Simulation summary

chalcopyrite ZnSiAs2 (space group I-42d) (-3.6% biaxial strain in the (110) plane, other dimensions held) was studied in HSE06, where its calculated smallest direct gap equals 1.420 eV, its elastic strain energy equals 36.66 meV/atom and its mean in-plane stress σ∥ (positive = tensile) equals -7.885 GPa. Experiment gives unstrained ZnSiAs2 (I-42d) a smallest direct gap of 2.13 eV (300 K, A transition, electroreflectance).